First-principles data

RuCu5 (100) (C2/m, monoclinic), 15.4 Å film
functional: r2SCAN meta-GGA
E_vac − EF: 4.74 eV

LiMgBN2 (100) (I-4m2, tetragonal), 7.6 Å film
functional: revTPSS
IP: 4.74 eV

ordered RuAl1.5Ga0.5 (C2, monoclinic)
functional: optB88-vdW
remark: doubtful: it includes the strain energy of another functional's geometry
E_mix (ref. RuAl2 and RuGa2, both Fddd): -4.037 meV/atom

La2Rh3Ge (P63/mmc, hexagonal), substitutional aluminum impurity at the germanium site (Al_Ge), 1 in 6
functional: HSE06 hybrid DFT
ΔE_sub: -0.25 eV